Co5CuIn6 (Cmmm) by HISS => D(E) averaged from about 0.4 eV below to about 0.4 eV above EF 0.261 states/eV per atom, spin polarization around the Fermi energy -51.50 %, maximum local spin moment 1.773 Bohr magnetons
In3Ga2As5 (C2), on the lattice of In3Ga2P5 by HSE06 => calculated min. direct gap 1.440 eV